First-principles data

B2 VRu was studied in HSE12s, where its density of states within about 0.4 eV of the Fermi level equals 1.122 states/eV per atom.
Hf3Pb in P6_3/mmc was studied in SevenNet-0 (machine-learned potential), where its energy of formation equals -0.02 eV per atom.
The (110) surface of Ta5W4Pt in P4/mmm (6.9 Å film) was studied in GGA-PBEsol, where its surface energy equals 2.98 J/m².
A neutral Cs monovacancy (V_Cs) in Cs2NaInH6 in Fm-3m (40-atom host supercell) was studied in HSE06 hybrid DFT (remark: doubtful), where its net spin moment of the cell equals 0.250 μB and its largest spin moment on one atom equals 0.005 μB.
Within HSE06 hybrid DFT, ordered BaNiSi1.5Ge0.5 in Pm is found to have a volume of 20.6 Å³ per atom.
Neutral interstitial Zn (Zn_i) in Mg3Y3Ir2Zn in P31m (27-atom host supercell) was studied in r2SCAN meta-GGA, where its largest shift of a host atom equals 0.518 Å.
Within r2SCAN meta-GGA, Pd substituting for Ir in PuIr3B2 in P6/mmm (1 in 18) is found to have a density of states within about 0.4 eV of the Fermi level of 0.540 states/eV per atom, a spin polarisation near the Fermi level of 49.55 %, a net spin moment of the cell of 30.45 μB and a largest spin moment on one atom of 5.155 μB.
Within HSE06 hybrid DFT, a neutral Hg monovacancy (V_Hg) (site 4 of 7) in ordered Cd0.125Hg0.875S0.375Te0.625 in P1 (32-site supercell, all Δμ = 0 relative to the elemental phases) (remark: doubtful: it includes the strain energy of another functional's geometry) is found to have a defect formation energy of 2.26 eV.
Within SG4, a Li-for-Mg substitution (Li_Mg) (site 2 of 3) in Mg3Cd3SSe5 in Cm (substituted fraction x = 1/9) is found to have a substitution energy of 1.50 eV.
The (001) surface of Ag4SnSe5 in I4/m (8.2 Å film) was studied in GGA-PBEsol, where its surface energy equals 0.42 J/m².
A neutral Fe vacancy (site 2 of 2) in HfFe6Zn6 in C2/m (26-atom cell) was studied in GGA-PBEsol (remark: doubtful: it relaxed to a cell whose proportions differ from the given one's by over 8%), where its density of states within about 0.4 eV of the Fermi level equals 0.782 states/eV per atom, its spin polarisation near the Fermi level equals -23.73 %, its net spin moment of the cell equals 20.29 μB and its largest spin moment on one atom equals 2.057 μB.
RuNi4 in I4/m was studied in r2SCAN meta-GGA, where its lattice constant a equals 5.608 Å and its lattice constant c equals 3.510 Å.